Computed values

Compound	Symmetry	System	Method	Remark	Isotropic ²⁷Al hyperfine coupling a [MHz]	Axial ²⁷Al hyperfine coupling b (A∥ = a + 2b) [MHz]
wurtzite AlN	P63mc	pair made of a Sc-for-Al substitution and a missing N atom, charge 0, spin 1/2, about Cs symmetry, nucleus: Al with 3 N at 1.89 to 1.92 Å, 2.99 Å from the atom with the most spin, mean of 2 alike	DD-PBE0 on HSE06 geometries	the isotropic part lacks core polarization	195	15.0